DFT results

crystal & symmetry & method & formation enthalpy [eV per atom] \\
\hline
orthorhombic Ag$_2$SiSTe$_2$ & Cmc2$_1$, #36 & DFT (LDA) & -0.08 \\